amorphous Ga-Zn oxide (Ga:Zn = 2:1), O atom (bonded to 2 Ga and 1 Zn; 3.68 Å from the defect) at an O vacancy (charge +2; the missing O was bonded to 2 Ga and 1 Zn; nearest metals Ga at 1.9 Å, Ga at 2.2 Å, Zn at 2.5 Å, Ga at 3.4 Å and Ga at 3.5 Å) / LAK on r²SCAN geometries (remark: such values missed their lab check; a learned potential made the glass) / ¹⁷O quadrupole coupling C_Q (eQV_zz/h) 4.32 MHz
TaCl4F + HF → TaCl3F2 + HCl (gas-phase protonolysis) / PW6B95-D3(BJ)//ωB97X-D3(BJ) (remark: the same calculation in ωB97M-V missed its lab check on activation energies) / activation enthalpy at 298 K relative to the separated reactants on the singlet surface -4.1 kJ mol⁻¹